Simulation summary

DFT-LDA run on monoclinic Pb3HgSSe3 (space group Cm) finished: hole mass (harmonic mean over directions) = 0.311 m_e, shear modulus (Hill average) = 16.93 GPa, Young's modulus (Hill average) = 43.02 GPa, Poisson's ratio (Hill average) = 0.271, longitudinal speed of sound in a polycrystal = 2.498 km/s
r2SCAN+rVV10 run on CuNCO (space group Cm) (remark: doubtful) finished: hole mass (harmonic mean over directions) = 3.539 m_e
DFT (PBEsol) run on CuC2N3 (space group Pnma), +1% biaxial strain in the (001) plane (remark: doubtful) finished: hole mass (harmonic mean over directions) = 1.092 m_e
HSE06+D3 run on monoclinic C2H6Cd (space group P21/c), +2.25% [010]/[100] shear strain (remark: doubtful) finished: hole mass (harmonic mean over directions) = 1.344 m_e
rMS-RPBEl run on NiCdF6 (space group R-3) finished: hole mass (harmonic mean over directions) = 4.969 m_e
rVV10 run on triclinic C28H12F4N4O2S2 (space group P-1), at a pressure of 3 GPa (remark: doubtful: the gap is so narrow that the bands may be inverted) finished: hole mass (harmonic mean over directions) = 0.853 m_e
DFT (PBEsol) run on LaYO3 (space group P-6m2), +0.8% biaxial strain in the (0001) plane finished: hole mass (harmonic mean over directions) = 1.593 m_e, energy relative to the unstrained cell = 1.568 meV/atom, mean in-plane stress, positive in tension = 1.651 GPa
MS-PBEl run on trigonal La3YLu2O9 (space group P3m1) (remark: doubtful) finished: hole mass (harmonic mean over directions) = 4.019 m_e
LAK run on Ga6AlInAs7Sb (space group Cm), -1.5% uniaxial strain along [001], other dimensions held finished: hole mass (harmonic mean over directions) = 0.214 m_e
DFT (PBEsol) run on tetragonal NaMgSb (space group P4/nmm), uniaxial strain ε = -1% along [110] finished: hole mass (harmonic mean over directions) = 0.385 m_e, energy relative to the unstrained cell = 0.350 meV/atom, uniaxial stress, positive in tension = -0.346 GPa
hybrid DFT (HSE06) run on monoclinic BaHfAsPO8 (space group Cm), +2.4% equibiaxial strain in (100) (remark: doubtful) finished: hole mass (harmonic mean over directions) = 3.664 m_e
SCAN run on orthorhombic BiMoN3 (space group Ama2), uniaxial strain ε = +2% along [100] finished: hole mass (harmonic mean over directions) = 0.472 m_e